Computed values

According to vdW-DF-cx, PdAg2Ba (Cmcm) ((100) in-plane biaxial strain of -0.8%) has a mean density of states in a window of roughly ±0.2 eV centred on EF of 0.366 states/eV per atom.

At the DFT-HSE06 level, Mo2Nb2CN (P3m1) shows a mean density of states in a window of roughly ±0.2 eV centred on EF of 0.402 states/eV per atom.

According to r²SCAN+SOC, CaRh3Si2 (P6/mmm) has a mean density of states in a window of roughly ±0.2 eV centred on EF of 0.278 states/eV per atom.

At the DFT (LDA) level, ditungsten carbide (P-31m) ((11-20) in-plane biaxial strain of -2%) shows a mean density of states in a window of roughly ±0.2 eV centred on EF of 0.563 states/eV per atom.

At the DFT-HSE06 level, PbBiTe3 (P21/m) shows a mean density of states in a window of roughly ±0.2 eV centred on EF of 0.321 states/eV per atom.

At the WC level, BiPd6Pb (P4/mmm) (remark: doubtful) shows a mean density of states in a window of roughly ±0.2 eV centred on EF of 0.481 states/eV per atom.

At the DFT-PBEsol level, Al4PdAg3Mg2 (P1) shows a mean density of states in a window of roughly ±0.2 eV centred on EF of 0.279 states/eV per atom.

At the LAK level, Al5Zn3Sr2 (P-4m2) ((110) in-plane biaxial strain of -1.5%) (remark: doubtful) shows a mean density of states in a window of roughly ±0.2 eV centred on EF of 0.312 states/eV per atom.

According to r²SCAN+rVV10, PtBa4 (Pm-3m) ((001) in-plane biaxial strain of +1.5%) has a mean density of states in a window of roughly ±0.2 eV centred on EF of 0.745 states/eV per atom, an elastic strain energy of 2.643 meV/atom and a mean biaxial stress (tension positive) of 0.539 GPa.

At the BLYP level, Cu3Au5 (I4mm) shows a mean density of states in a window of roughly ±0.2 eV centred on EF of 0.271 states/eV per atom.

At the vdW-DF-cx level, IrLa2Ba (R-3m) ((0001) in-plane biaxial strain of -1%) shows a mean density of states in a window of roughly ±0.2 eV centred on EF of 0.938 states/eV per atom, a mean carrier speed at the Fermi energy of 3.013 10⁵ m/s, an elastic strain energy of 1.487 meV/atom and a mean biaxial stress (tension positive) of -0.649 GPa.

According to vdW-DF-cx, PbMn2MgO6 (R3) has a mean density of states in a window of roughly ±0.2 eV centred on EF of 0.229 states/eV per atom, a spin polarization P close to the Fermi level of 92.89 % and a highest spin moment of any atom of 2.907 μB.

According to DFT-HSE06, L12 Pt3Ge has a mean density of states in a window of roughly ±0.2 eV centred on EF of 0.265 states/eV per atom, a mean carrier speed at the Fermi energy of 4.027 10⁵ m/s, an arithmetic mean of the Voigt and Reuss shear moduli of 55.92 GPa, a VRH Young's modulus of 155.4 GPa, an elastic stiffness c11 of 291.6 GPa and an elastic stiffness c12 of 206.8 GPa.

According to MGGAC, Ag3SH2 (Immm) (with the lattice vectors of Ag3SF2) has a mean density of states in a window of roughly ±0.2 eV centred on EF of 0.305 states/eV per atom.

At the MS-B86bl level, Ga2Cu2La (P4/nmm) (with the lattice vectors of LaRh2Ga2) shows a mean density of states in a window of roughly ±0.2 eV centred on EF of 0.626 states/eV per atom.

According to LAK, MnNaSb2 (P4/nmm) has a mean density of states in a window of roughly ±0.2 eV centred on EF of 0.483 states/eV per atom and a highest spin moment of any atom of 4.065 μB.